{"formula": "RbBrF2", "sg": "P6_3/mmc, #194", "case": "-2% isotropic strain within the (0001) plane", "xc": "DFT-LDA", "E_strained − E_unstrained [meV per atom]": 1.158, "average in-plane normal stress (+ tensile, − compressive) [GPa]": -0.376}